Simulation summary

Ba2TiTaO6 [P4/mmm] (-0.75% biaxial strain in the (001) plane) was studied in r²SCAN, where its electronic density of states near the Fermi level (within about 0.2 eV) equals 0.237 states/eV per atom. 1T-TiTe2 [P-3m1] (-0.8% biaxial strain in the (0001) plane) was studied in r2SCAN+rVV10, where its electronic density of states near the Fermi level (within about 0.2 eV) equals 0.428 states/eV per atom, its mean magnitude of the group velocity on the Fermi surface equals 4.059 10⁵ m/s, its strain-induced change in total energy equals 1.021 meV/atom and its average in-plane stress (tensile positive) equals -0.726 GPa.